Simulation summary

- RbCr3O8 in No. 12: r2SCAN+U average partial charge on rubidium by Bader partitioning 0.91 e, average partial charge on chromium by Bader partitioning 2.14 e, average partial charge on oxygen by Bader partitioning -0.92 e
- Cs4BaNp3O12 in No. 229: r2SCAN+U energy above hull (E_hull) 49 meV atom⁻¹, density ρ 7.28 g/cc
- dicalcium plumbide (Ca2Pb) in No. 62: r²SCAN single-crystal elastic constant C44 19.5 GPa, single-crystal elastic constant C55 17.6 GPa, single-crystal elastic constant C66 27.6 GPa
- Sc4NiRh2Zn in No. 166: r²SCAN shear modulus 47.2 GPa, Young's modulus E 125 GPa, Poisson's ratio 0.33, density ρ 6.29 g/cc, inverse volume compressibility 121 GPa, universal anisotropy factor A_U 0.04
- CoRh4Ir5 in No. 123: r²SCAN average QTAIM atomic volume of Co 9.5 Å3, average QTAIM atomic volume of Rh 13.0 Å3, average QTAIM atomic volume of Ir 15.1 Å3
- Zr5In3 in No. 65: r²SCAN formation energy from the elements -0.32 eV atom⁻¹
- NaPu(PO4)2 in No. 12: r²SCAN site-projected magnetic moment of Pu 2.82 μ_B
- LaMg11Zn in No. 12: r²SCAN colour parameter L* 90, colour parameter a* 2, color parameter b* 1, metric chroma C*_ab 2